Calculated properties

According to DFT-r2SCAN, Sr2TiIrO6 (space group C2/m) has a total magnetic moment per atom of 0.10 μB per atom.